Computed values

| crystal | space group | theory | V/N [Å³ per atom] |
|---|---|---|---|
| SrAu5Zn | I-4m2 | GGA-PBEsol | 19.1 |